Computed values

Compound, Symmetry, Method, Remark, Electron effective mass m* [m0]
ordered Ga0.2Al0.8P0.4As0.6, "R3m, rhombohedral", PBEsol, -, 0.33
Ba3Se2Te, P-3m1, r²SCAN, -, 0.41
Sr2AuP, "Fm-3m, cubic", PBEsol, -, 0.13
CsRbScInO4, "P2/m, monoclinic", r²SCAN+D3(BJ), -, 0.57
LiLa2CuO2Te2, "P-4m2, tetragonal", r²SCAN+D4, doubtful, 0.57
RbPN2, Fd-3m, r²SCAN, -, 0.43
ordered Zn0.5Cd0.5HOCl, "P3m1, trigonal", r²SCAN+D4, -, 0.34
ordered In0.5Al0.5Se, "Cc, monoclinic", PBEsol, doubtful: it relaxed to a cell whose proportions differ from the given one's by over 8%, 0.27
K4Na4SOSe2, "I4mm, tetragonal", AM05, -, 0.28
Rb2GeF2Cl4, I4/mmm, r²SCAN+D3(BJ)-ATM, -, 0.68
InGa5P3As3, P3m1, r²SCAN, -, 0.15
ZrMn2O6, "P-31m, trigonal", PBEsol, not the ground state; doubtful, 2.48
RbAuF6, R-3m, optPBE-vdW, doubtful, 3.14
CsKMgSe2, "I-4m2, tetragonal", r²SCAN, -, 0.27
Ag2MgHgF6, R-3, optB86b-vdW, -, 0.45
Cu2Al2STe3, C2, LDA, -, 0.14
ScAlPAs, P-4m2, PBEsol, -, 0.47
RbK2TlI4, "P2/m, monoclinic", WC, doubtful, 0.50
Be2CdZn2Se5, R3m, r²SCAN+SOC, -, 0.16
Al3GaGeSb2Te, Cm, r²SCAN+D3(BJ), -, 0.16
ordered CuSn0.5Si0.5S2, "I-42m, tetragonal", PBEsol, -, 0.84
KBa2PO, P4/mmm, r²SCAN, -, 0.25
MgGaInSe2Te2, "C2, monoclinic", LMBJ, -, 0.25
YIn2BiSeS3, "Pm, monoclinic", HLE17, -, 0.35
Ag2PAsO6, "P-1, triclinic", TASK, -, 0.46
NaAgGe2H6, Pm, r²SCAN+D3(BJ), -, 0.47
ordered Sn0.25Ge0.5Si0.25O2, "Cmmm, orthorhombic", LDA, -, 0.28
MgZn2In2Se6, P1, PBEsol+D3, -, 0.10
SeAs2O6F2, "P-3, trigonal", r²SCAN+D3(BJ), -, 0.74
ordered Ba0.25Sr0.75CaSb, "Amm2, orthorhombic", HSE06, -, 0.27
Na2Li2ZrO4, "C2/m, monoclinic", PBEsol, -, 0.60
NaYIn2Cl6, "R3, rhombohedral", r²SCAN, -, 0.87